DFT results

formula	case	theory	remark	result
layer of (001)-oriented m-HfO2 with an amorphous SiO2 underlayer	O vacancy (charge 0; 6.2 Å into the amorphous SiO2 from the interface; nearest its centre are Si at 1.3 Å, Si at 1.4 Å and O at 2.2 Å) in a stack	PBEsol on HSE06 geometries	atoms' shifts narrowly missed their lab check; one small model of the interface	defect-induced Si 2p BE shift in the initial-state approximation (one atom, 1.3 Å from the defect center) -0.26 eV; defect-induced Si 2p BE shift in the initial-state approximation (one atom, 1.4 Å from the defect center) -0.32 eV; defect-induced O 1s BE shift in the initial-state approximation (one atom, 2.2 Å from the defect center) 0.05 eV; defect-induced O 1s XPS binding energy shift in the initial-state approximation for the one atom of the lower-valued of 2 types located 2.3 Å from the center of the defect 0.00 eV; defect-induced initial-state O 1s binding-energy shift for one atom 2.3 Å from the defect center (higher-valued of 2 site types at that distance) 0.08 eV; defect-induced O 1s BE shift in the initial-state approximation (one atom, 2.4 Å from the defect center) 0.04 eV
nitrided SiO2 on Si0.75Ge0.25(110) pseudomorphically strained to Si	Si dangling bond (backed by two Si and one Ge) (charge 0; spin moment 1 μB; 1.0 Å into the Si0.75Ge0.25 from the interface; nearest its centre are Si at 0.0 Å, Si at 2.3 Å and Si at 2.3 Å) in a stack	PBEsol on HSE06 geometries	atoms' shifts narrowly missed their lab check; one small model of the interface	defect-induced Si 2p BE shift in the initial-state approximation (one atom, 0.0 Å from the defect center) 0.10 eV; defect-induced Si 2p XPS binding energy shift in the initial-state approximation for the one atom of the lower-valued of 2 types located 2.3 Å from the center of the defect -0.01 eV; defect-induced initial-state Si 2p binding-energy shift for one atom 2.3 Å from the defect center (higher-valued of 2 site types at that distance) 0.05 eV; defect-induced Ge 2p BE shift in the initial-state approximation (one atom, 2.4 Å from the defect center) -0.02 eV; defect-induced O 1s BE shift in the initial-state approximation (one atom, 3.2 Å from the defect center) -0.02 eV; defect-induced O 1s BE shift in the initial-state approximation (one atom, 3.4 Å from the defect center) 0.01 eV